| formula | system | functional | remark | E_des of the etch product [eV] |
|---|---|---|---|---|
| F-covered monoclinic ZrO2(-111), 18.0 F atoms/nm² | reaction Zr(NMe3)* + 4 F* → Zr vacancy + ZrF4(NMe3)(g) at a top Zr atom (originally bonded to 6 F; already out on the surface, 6.4 Å from its lattice site), restructured surface, 1.33 nm² supercell | RPBE//r2SCAN+rVV10 | not checked against measurements; the surface has many rebuilt forms, and lower ones may exist; the surface is metastable, as it has a lower form | 0.59 |
| HfF4(100) with an extra HfF4 formula unit | reaction HfBr4* → HfBr4(g) at the added Hf atom (originally bonded to 6 F), cell area 1.52 nm² | HSE06-D3(BJ)//r2SCAN+rVV10 | not checked against measurements; a state may be metastable | 1.40 |
| β-phase ZrF4(100) with a single added ZrF4 unit | reaction ZrI* + 3 F* → ZrF3I(g) at the added Zr atom (originally bonded to 6 F), cell area 1.54 nm² | rev-vdW-DF2//r2SCAN+rVV10 | not checked against measurements | 1.33 |
| NiCl2(10-14) with one added NiCl2 unit | reaction NiI2* → NiI2(g) at the added Ni atom (originally bonded to 4 Cl), 1.44 nm² cell | RPBE//r2SCAN+rVV10 | not checked against measurements; a lower magnetic state may exist | 0.08 |
| LaCl3(10-10) | reaction La(Me2amd)3* → La vacancy + La(Me2amd)3(g) (Me2amd = N,N'-dimethylacetamidinate) at a top La atom (originally bonded to 8 Cl), 1.96 nm² cell | rev-vdW-DF2//r2SCAN+rVV10 | not checked against measurements; a state may be metastable | 3.71 |
| fluorinated α-Al2O3 (0001) surface with an F coverage of 10.2 nm⁻² | reaction Al(CF3COO)* + 2 F* → Al vacancy + AlF2(CF3COO)(g) at a top Al atom (originally bonded to 3 F and 3 O), restructured surface, 1.37 nm² supercell | HSE06-D3(BJ)//r2SCAN+rVV10 | not checked against measurements; the surface has many rebuilt forms, and lower ones may exist | 5.39 |
| (11-20) face of alpha-AlF3 | reaction Al(HCOO)2* + F* → Al vacancy + AlF(HCOO)2(g) at a top Al atom (originally bonded to 5 F), cell area 1.39 nm² | HSE06-D3(BJ)//r2SCAN+rVV10 | not checked against measurements | 5.58 |
| (110) surface of CuCl | reaction CuI* → Cu vacancy + CuI(g) at a top Cu atom (originally bonded to 3 Cl), cell area 1.60 nm² | r2SCAN+rVV10 | not checked against measurements; the whole slab distorted, so it may not be the real surface | 3.15 |
| GaF3(01-12) at its fivefold site | reaction Ga(OH)* + 2 F* → Ga vacancy + GaF2(OH)(g) at a top Ga atom (originally bonded to 5 F), cell area 2.01 nm² | HSE06-D3(BJ)//r2SCAN+rVV10 | not checked against measurements | 4.71 |
| (001) surface of SnF4 | reaction Sn(dmae)* + 3 F* → Sn vacancy + SnF3(dmae)(g) (dmae = 2-dimethylaminoethoxide) at a top Sn atom (originally bonded to 6 F), cell area 1.65 nm² | rev-vdW-DF2//r2SCAN+rVV10 | not checked against measurements | 4.07 |
| chlorinated m-HfO2(-111) with 9.2 Cl/nm² | reaction Hf(CF3COO)3* + Cl* → Hf vacancy + HfCl(CF3COO)3(g) at a top Hf atom (originally bonded to 4 O and 3 Cl), cell area 1.31 nm² | rev-vdW-DF2//r2SCAN+rVV10 | not checked against measurements; includes the strain of a crowded layer; may include a rearrangement of the surface | 2.57 |